First-principles data

The (110) surface plane of orthorhombic Ti2Pd3 intermetallic (Cmcm, no. 63) (t_film = 17.8 Å) was studied in vdW-DF3-opt1, where its average DOS within approximately ±0.2 eV of the Fermi level equals 0.892 states/eV per atom. Within MS-PBEl, the (10-10) surface of Y3RuGa3Ge2 (P-62m) (6.0 Å film) is found to have an average DOS within approximately ±0.2 eV of the Fermi level of 0.612 states/eV per atom. The (110) surface plane of cubic magnesium ruthenium cobalt silicide (MgRuCoSi) (F-43m, no. 216) (t_film = 6.2 Å) was studied in HISS, where its average DOS within approximately ±0.2 eV of the Fermi level equals 0.310 states/eV per atom. The (001) surface plane of cubic Y3Fe4Ga4 intermetallic (I-43m, no. 217) (t_film = 10.9 Å) was studied in HSE06, where its average DOS within approximately ±0.2 eV of the Fermi level equals 0.369 states/eV per atom, its DOS spin polarization near EF equals 42.00 % and its maximum spin magnetic moment on a single atom equals 2.870 μB. Within HSE06, the (10-10) surface plane of rhombohedral Sc4Pd2CuIn intermetallic (R-3m, no. 166) (t_film = 4.1 Å) is found to have an average DOS within approximately ±0.2 eV of the Fermi level of 0.720 states/eV per atom. Within r2SCAN+SOC, La3As2S (Immm) is found to have an average DOS within approximately ±0.2 eV of the Fermi level of 0.301 states/eV per atom. The (100) surface plane of tetragonal vanadium tin oxide (VSnO4) (I41md, no. 109) (t_film = 9.8 Å) was studied in r2SCAN+D3(BJ)-ATM, where its average DOS within approximately ±0.2 eV of the Fermi level equals 0.171 states/eV per atom, its DOS spin polarization near EF equals 100 % and its maximum spin magnetic moment on a single atom equals 1.396 μB. Within r2SCAN, the (110) surface plane of tetragonal NbRhAu intermetallic (I4mm, no. 107) (t_film = 9.5 Å) is found to have an average DOS within approximately ±0.2 eV of the Fermi level of 0.530 states/eV per atom. The (100) surface plane of tetragonal palladium zinc silicide (Pd6ZnSi) (I4/mmm, no. 139) (t_film = 8.1 Å) was studied in PBEsol, where its average DOS within approximately ±0.2 eV of the Fermi level equals 0.590 states/eV per atom. trigonal PtNi3Al6 intermetallic (P3m1, no. 156) was studied in SG4, where its average DOS within approximately ±0.2 eV of the Fermi level equals 0.245 states/eV per atom. Within PBEsol, the (010) surface of VNbO4 (C2/c) (10.0 Å film) is found to have an average DOS within approximately ±0.2 eV of the Fermi level of 0.599 states/eV per atom, a DOS spin polarization near EF of 94.11 % and a maximum spin magnetic moment on a single atom of 1.413 μB. Within LDA, tetragonal CoNi2Al2 intermetallic (I4/mmm, no. 139) (remark: doubtful) is found to have an average DOS within approximately ±0.2 eV of the Fermi level of 0.494 states/eV per atom. Within PBEsol, the (11-20) surface plane of rhombohedral hafnium zirconium niobium nitride (HfZr2NbN4) (R-3m, no. 166) (t_film = 8.0 Å) is found to have an average DOS within approximately ±0.2 eV of the Fermi level of 0.551 states/eV per atom. A (11-20) thin film of YbZnSn intermetallic (thickness ≈ 9 Å) was studied in BEEF-vdW, where its average DOS within approximately ±0.2 eV of the Fermi level equals 0.319 states/eV per atom. Within SOGGA, the (11-20) surface plane of trigonal ScAu2AgGa2 intermetallic (P-3m1, no. 164) (t_film = 8.9 Å) is found to have an average DOS within approximately ±0.2 eV of the Fermi level of 0.530 states/eV per atom. Within HSE06, the (110) surface plane of cubic ScZrRuIr intermetallic (F-43m, no. 216) (t_film = 11.4 Å) is found to have an average DOS within approximately ±0.2 eV of the Fermi level of 0.522 states/eV per atom. The (10-11) surface of Co2PdNi2 (R-3m) (8.8 Å film) was studied in LDA, where its average DOS within approximately ±0.2 eV of the Fermi level equals 1.447 states/eV per atom, its DOS spin polarization near EF equals -69.16 % and its maximum spin magnetic moment on a single atom equals 1.821 μB. Within r2SCAN-L, VWAl (P3m1) is found to have an average DOS within approximately ±0.2 eV of the Fermi level of 0.395 states/eV per atom and a Fermi-surface average of vF of 4.266 10⁵ m/s. The (100) surface plane of tetragonal Cd2SeTe (P4/nmm, no. 129) (t_film = 6.2 Å) was studied in r2SCAN, where its average DOS within approximately ±0.2 eV of the Fermi level equals 0.292 states/eV per atom. A two-dimensional structure of monoclinic hafnium tantalum selenide (Hf3Ta2Se10) (C2/m, no. 12) (1-layer slab) was studied in optB88-vdW, where its average DOS within approximately ±0.2 eV of the Fermi level equals 0.354 states/eV per atom. Within r2SCAN+SOC, orthorhombic MgSc2In intermetallic (Pmmm, no. 47) is found to have an average DOS within approximately ±0.2 eV of the Fermi level of 0.831 states/eV per atom and a Fermi-surface average of vF of 2.728 10⁵ m/s. Within v2-sregTM, a (001) thin film of cesium fluoride (CsF2) (thickness ≈ 11 Å) (remark: doubtful: the average over energy may be far from the value at the Fermi level itself, and can even change the other way) is found to have an average DOS within approximately ±0.2 eV of the Fermi level of 0.964 states/eV per atom. A (100) thin film of Pd5Ni7 intermetallic (~12 Å slab cut parallel to {10-12} of the hexagonal parent structure, with Ge occupying the outermost Pd sites) was studied in r2SCAN, where its average DOS within approximately ±0.2 eV of the Fermi level equals 0.938 states/eV per atom, its DOS spin polarization near EF equals -64.63 % and its maximum spin magnetic moment on a single atom equals 1.009 μB. Within vdW-DF-cx, the (110) surface plane of tetragonal La5As4S (I4/mmm, no. 139) (t_film = 12.1 Å) is found to have an average DOS within approximately ±0.2 eV of the Fermi level of 0.242 states/eV per atom. The (111) surface plane of cubic Ti3Ga intermetallic (Pm-3m, no. 221) (t_film = 9.2 Å) was studied in HSE06, where its average DOS within approximately ±0.2 eV of the Fermi level equals 0.835 states/eV per atom. Within mBEEF, the (110) surface plane of cubic Y2IrNi intermetallic (Fm-3m, no. 225) (t_film = 11.9 Å) is found to have an average DOS within approximately ±0.2 eV of the Fermi level of 0.558 states/eV per atom. The (100) surface of TiWNi2Si2 (P21/m) (12.1 Å film) was studied in HSE06, where its average DOS within approximately ±0.2 eV of the Fermi level equals 0.352 states/eV per atom. The (100) surface plane of tetragonal YNi2Al2 intermetallic (I4/mmm, no. 139) (t_film = 4.0 Å) was studied in PBEsol, where its average DOS within approximately ±0.2 eV of the Fermi level equals 0.671 states/eV per atom. The (110) surface of Ti3Mo2Pt (P4/mmm) (4.4 Å film) was studied in r2SCAN, where its average DOS within approximately ±0.2 eV of the Fermi level equals 1.415 states/eV per atom. The (110) surface plane of cubic Mg2YAg intermetallic (F-43m, no. 216) (t_film = 9.9 Å) was studied in PBEsol, where its average DOS within approximately ±0.2 eV of the Fermi level equals 0.748 states/eV per atom. The (11-20) surface plane of hexagonal tungsten molybdenum carbide (W3MoC4) (P-6m2, no. 187) (t_film = 5.8 Å) was studied in PBEsol, where its average DOS within approximately ±0.2 eV of the Fermi level equals 0.577 states/eV per atom. tetragonal yttrium iridium gallium silicide (YIr2GaSi) (P4/nmm, no. 129) was studied in PBEsol, where its average DOS within approximately ±0.2 eV of the Fermi level equals 0.566 states/eV per atom, its Hill-averaged shear modulus GH equals 52.31 GPa, its Hill-averaged Young's modulus equals 143.0 GPa, its C11 equals 228.8 GPa, its C12 equals 165.6 GPa and its C13 equals 146.0 GPa.